First-principles data

- tetragonal Ti2CuSn (space group P4/mmm), substitutional Pd on the Cu site (Pd_Cu), 1/8 substitution: HSE06 hybrid DFT substitution energy -1.01 eV
- trigonal ordered Ga0.5Al0.5As0.5Sb0.5 (space group P3m1), substitutional Se on the Sb site (Se_Sb) (next to 4 Ga), 1/9 substitution: MACE-MPA-0 (machine-learned potential) substitution energy -0.53 eV